First-principles data

[r2SCAN] H8 N4 Th5 (P-1): formation energy = -1.18 eV/atom
[r2SCAN] Co1 Ge1 Te1 (Pc): formation energy = -0.04 eV/atom
[r2SCAN] As4 Cu1 Fe3 Mn4 (Pm): formation energy = -0.22 eV/atom
[r2SCAN+rVV10] S22 Sn12 V5 (P-1): formation energy = -0.71 eV/atom